First-principles data

crystal	space group	system	functional	remark	result
C6H8N10O10	P-1	-0.5% biaxial strain in the (001) plane	r2SCAN+D3(BJ)	-	elastic strain energy 0.044 meV atom⁻¹; half-trace of the in-plane stress tensor (compression negative) -0.158 GPa
L10 IrNb	-	-1% uniaxial strain along [001]	LDA	doubtful	elastic strain energy 1.678 meV atom⁻¹
LiCaLuF6	P3	+0.8% uniaxial strain along [1-100]	PBEsol	-	elastic strain energy 0.077 meV atom⁻¹; uniaxial stress (tension positive) 0.699 GPa
Ba3CaAg4Se2Te2F4	I4mm	+2.4% biaxial strain in the (001) plane	SevenNet-l3i5 (machine-learned potential)	-	elastic strain energy 3.797 meV atom⁻¹; half-trace of the in-plane stress tensor (compression negative) 1.055 GPa
SnIn3Ag8	R3m	+3% uniaxial strain along [0001]	PET-OMat-S (machine-learned potential)	-	elastic strain energy 4.180 meV atom⁻¹; uniaxial stress (tension positive) 2.093 GPa
Al2RuTi	F-43m	+2.25% biaxial strain in the (111) plane, other dimensions held	MACE-MPA-0 (machine-learned potential)	-	elastic strain energy 15.91 meV atom⁻¹; half-trace of the in-plane stress tensor (compression negative) 7.179 GPa
Sr2NiAuAl4	Amm2	-2% biaxial strain in the (001) plane	r2SCAN	doubtful	elastic strain energy 8.598 meV atom⁻¹
Ga3Nb4	P6/mmm	+1% uniaxial strain along [1-100], other dimensions held	PET-OMAD-S (machine-learned potential)	-	elastic strain energy 1.116 meV atom⁻¹; uniaxial stress (tension positive) 2.237 GPa
Ba2LaTaO6	R-3	+1.5% uniaxial strain along [1-100]	MACE-MPA-0 (machine-learned potential)	-	elastic strain energy 0.410 meV atom⁻¹; uniaxial stress (tension positive) 1.608 GPa
hexagonal GeSb4Te7	-	+2.25% shear strain between [11-20] and [1-100]	rev-vdW-DF2	-	elastic strain energy 1.553 meV atom⁻¹; shear stress 0.714 GPa
Sn4K2SeS7	P1	+3% biaxial strain in the (010) plane	PBEsol	-	elastic strain energy 5.770 meV atom⁻¹; half-trace of the in-plane stress tensor (compression negative) 1.077 GPa
Na3GaI4	I4/mmm	-1.5% uniaxial strain along [110]	PET-OMat-S (machine-learned potential)	-	elastic strain energy 0.464 meV atom⁻¹; uniaxial stress (tension positive) -0.281 GPa